crystal	space group	case	theory	calculated bandgap energy [eV]
MgCdTe2	Cm	(010) surface, 11.4 Å film	HSE03	2.5